Computed values

Within N12-SX, LiCo2IO6 [R3] (+1.5% isotropic strain within the (10-10) plane) (remark: doubtful: the k-points may have missed a band edge, or a crossing of bands) is found to have a computed VBM–CBM gap of 2.3 eV. TlGaF6 [R-3] (+1.5% biaxial strain in the (0001) plane) was studied in GLLB-SC, where its computed VBM–CBM gap equals 5.7 eV.